Crystal; System; Method; Minimum bond length from adsorbed-species silicon to surface molybdenum [angstrom]; Adsorbate Si–H bond length [angstrom]
SiH adsorbed on Mo(110) with a precoverage of 7.1 SiCl nm⁻²; A = 1.12 nm²; rev-vdW-DF2; 2.46; 1.49